ZnAgIn (P4/nmm, tetragonal) by DFT (r2SCAN) -> D_calc 8.485 g/cm³, average nearest-neighbour interatomic distance 2.741 Å, unit-cell edge length a 3.668 Å, c-axis lattice parameter 8.379 Å, mean distance between the zinc site and the 10 closest atoms 2.893 Å